We ran r2SCAN+D3(BJ) on C₁₀H₂₄Cu₂N₄O₈ [P1̄] (at 1 GPa) (remark: not the ground state; without LO-TO splitting) and found that its highest-frequency Γ mode without LO–TO splitting is 3189 cm^-1.
We ran PET-MAD-S 1.6 (machine-learned potential) on V₁₂SnAs₃ [Fm3̄] (remark: without LO-TO splitting) and found that its highest-frequency Γ mode without LO–TO splitting is 289 cm^-1.